Calculated properties

* Sn8PdCu [C222]: r²SCAN mean interatomic distance between palladium and its 8 nearest neighbouring atoms 2.810 Å